Computed values

Calculations on tetragonal Ba4MgSn (P4/mmm, #123) with HSE yield a frequency of the lowest Γ-point optical mode (negative values denote imaginary frequencies) of 24.69 cm⁻¹. Calculations on TaCo2P2 (P-3m1) with HSE yield a frequency of the lowest Γ-point optical mode (negative values denote imaginary frequencies) of 157.3 cm⁻¹. With HSE, we obtain for monoclinic AuInTe4 (C2/m, #12) (+3% equibiaxial strain in (001)) (remark: doubtful: the cell's symmetry or starting geometry may have kept it from a lower structure) a frequency of the lowest Γ-point optical mode (negative values denote imaginary frequencies) of -69.76 cm⁻¹. Calculations on tetragonal TiTaSb (I4/mmm, #139) (+3.6% [001]/[110] shear strain) with SevenNet-0 (machine-learned potential) yield a frequency of the lowest Γ-point optical mode (negative values denote imaginary frequencies) of 60.55 cm⁻¹. With DFT-LDA, we obtain for Pb4SSe2Te (P4/mmm) (+1% biaxial strain in the (001) plane) a frequency of the lowest Γ-point optical mode (negative values denote imaginary frequencies) of -63.73 cm⁻¹. Calculations on Bi2GeO5 (Cmc21) with r²SCAN yield a frequency of the lowest Γ-point optical mode (negative values denote imaginary frequencies) of 56.75 cm⁻¹, an average high-frequency dielectric constant of 4.835 and a polarization-averaged long-wavelength refractive index of 2.199. Calculations on orthorhombic ZrNiSi (Imma, #74) with SevenNet-l3i5 (machine-learned potential) yield a frequency of the lowest Γ-point optical mode (negative values denote imaginary frequencies) of 137.2 cm⁻¹. With GGA-PBEsol, we obtain for tetragonal BaAlGaSn2 (I-4m2, #119) a frequency of the lowest Γ-point optical mode (negative values denote imaginary frequencies) of 24.40 cm⁻¹.